Calculated properties

crystal, space group, case, theory, outward relaxation of surface O atoms relative to the slab center [Å]
(001)-oriented triclinic CaBiO5P surface, "P-1, no. 2", O termination above Bi, r2SCAN, -0.08